Hf2ZrCN2 in P63/mmc; DFT-r2SCAN; bulk modulus: 261 GPa